Calculated properties

## In2GeSiO7 [Cm]
PBE results
average distance d_avg from In to the 6 nearest atoms: 2.205 Å

## Sc3InGaN5 [Cm]
PBE results
average distance d_avg from In to the 6 nearest atoms: 2.307 Å
average distance d_avg from Ga to the 6 nearest atoms: 2.225 Å